## Ca2Fe2O5 in Ima2
DFT-PBEsol results
calculated Eg (direct): 0.18 eV

## AgNaS in Fddd
DFT-HSE06 results
calculated Eg (direct): 3.07 eV